Calculated properties

Calculations on the La-Ag-Sn compound LaAgSn (P63mc) with DFT (PBEsol) yield a V/N of 25.6 Å^3/atom. With DFT (r2SCAN), we obtain for the Sc-In-Cd-Al compound ScInCdAl (Pmmm) a V/N of 20.2 Å^3/atom. With AM05, we obtain for the niobium vanadium nitride NbVN2 (Pmm2) (1/1 superlattice) a V/N of 9.5 Å^3/atom. Calculations on Li2BiSbS4 (P2/m) with DFT (PBEsol) yield a V/N of 20.3 Å^3/atom. With DFT (PBEsol), we obtain for the francium thallium niobium sulfide FrTl2NbS4 (I-42m) a V/N of 30.8 Å^3/atom. With AM05, we obtain for the zinc oxide ZnO2 (Pa-3) a V/N of 9.7 Å^3/atom. With vdW-DF-C09, we obtain for Si3Ge5 (R3m) a V/N of 22.3 Å^3/atom. Calculations on the tin indium oxide Sn3InO (Pm-3m) (+2% isotropic strain within the (001) plane) with hybrid DFT (HSE06) yield a V/N of 23.5 Å^3/atom. Calculations on the gold gallium aluminum antimonide AuGa2AlSb4 (C2/m) with vdW-DF-C09 yield a V/N of 24.2 Å^3/atom. With r2SCAN+rVV10+SOC, we obtain for the silver copper aluminum telluride AgCuAl2Te4 (I-4) (+2% isotropic strain within the (100) plane) a V/N of 29.0 Å^3/atom. Calculations on MgInAlTe4 (I-4) with PBEsol+D3 yield a V/N of 31.7 Å^3/atom. With PET-OMat-S+D3(BJ) (machine-learned potential), we obtain for HgZn2S3 (R3m) a V/N of 21.5 Å^3/atom. With DFT (r2SCAN), we obtain for the zirconium tantalum gallium carbide ZrTaGaC (P-3m1) a V/N of 15.5 Å^3/atom. Calculations on the lithium tin arsenide LiSnAs (R-3m) with r2SCAN+rVV10 yield a V/N of 21.9 Å^3/atom. Calculations on AgInSiSe4 (I-4) with DFT (r2SCAN) yield a V/N of 26.1 Å^3/atom. With DFT (PBEsol), we obtain for the Hf-Zr-Al compound Hf2ZrAl6 (P6/mmm) a V/N of 17.4 Å^3/atom.